{"compound": "gas-phase reaction HF + Si(CH3)(OSiH3)3 → CH4 + SiF(OSiH3)3", "system": "second reactant: a molecular model of a methyl; surface modeled: a low-k organosilicate", "method": "transition-state theory with Eckart tunneling on r²SCAN-D4//ωB97X-D3(BJ)", "remark": "not checked against measurements", "log10 of the rate constant in cm³ molecule⁻¹ s⁻¹ (100 °C, high-pressure limit)": -30.9, "log10 of the rate constant in cm³ molecule⁻¹ s⁻¹ (200 °C, high-pressure limit)": -27.2, "log10 of the rate constant in cm³ molecule⁻¹ s⁻¹ (300 °C, high-pressure limit)": -24.8, "log10 of the rate constant in cm³ molecule⁻¹ s⁻¹ (400 °C, high-pressure limit)": -23.1}
{"compound": "gas-phase abstraction Si(CH3)3(N(CH3)2) + OH → Si(CH2)(CH3)2(N(CH3)2) + H2O", "method": "transition-state theory with Eckart tunneling on PBE0-D3(BJ)//ωB97X-D3(BJ)", "log10 of the rate constant in cm³ molecule⁻¹ s⁻¹ (100 °C, high-pressure limit)": -11.1, "log10 of the rate constant in cm³ molecule⁻¹ s⁻¹ (200 °C, high-pressure limit)": -11.6, "log10 of the rate constant in cm³ molecule⁻¹ s⁻¹ (300 °C, high-pressure limit)": -11.9, "log10 of the rate constant in cm³ molecule⁻¹ s⁻¹ (400 °C, high-pressure limit)": -12.1}